First-principles data

Sc4HfAl2 in R-3m; MS1; average DOS within approximately ±0.2 eV of the Fermi level 0.965 states/eV per atom
AlZr$_4$ in I4/m; optB88-vdW; average DOS within approximately ±0.2 eV of the Fermi level 1.262 states/eV per atom
CaSr$_6$Ba$_2$ in C2/m; optPBE-vdW; average DOS within approximately ±0.2 eV of the Fermi level 1.389 states/eV per atom
NiBi in Cmcm; MS-PBEl; average DOS within approximately ±0.2 eV of the Fermi level 0.613 states/eV per atom; mean carrier speed at the Fermi energy 5.430 10⁵ m/s
Sn$_2$CuSr, slab cut parallel to the (001) plane, about 9 Å thick, with Pb for the outermost Sn; PBEsol+D3(BJ); average DOS within approximately ±0.2 eV of the Fermi level 0.488 states/eV per atom
Ca3Pd2In3Ge in P-62m; vdW-DF-cx (remark: doubtful); average DOS within approximately ±0.2 eV of the Fermi level 0.382 states/eV per atom
(11-20) PtSrAs surface in P-6m2, 4.3 Å film; PBEsol (remark: doubtful); average DOS within approximately ±0.2 eV of the Fermi level 0.788 states/eV per atom
Hf2Ti2Se5Te3 in Pm, sheet, 2 layers; rVV10; average DOS within approximately ±0.2 eV of the Fermi level 0.337 states/eV per atom